{"compound": "Sc2GeSnO6", "space_group": "#146", "method": "HSE06", "calculated smallest direct gap [eV]": 3.352}